Calculations on orthorhombic Cu2GeTe2S in #44 with DFT-r2SCAN yield a L* of 58, a CIE a* of 6, a CIELAB yellow-blue coordinate b* of -7 and a chroma C* of 9.